First-principles data

SevenNet-0 (machine-learned potential) predicts that F substituting for O (site 2 of 8) in monoclinic ordered Mg0.375Zn0.625O (space group Pm) (on 1 of 16 sublattice sites) has a substitution energy of 0.33 eV.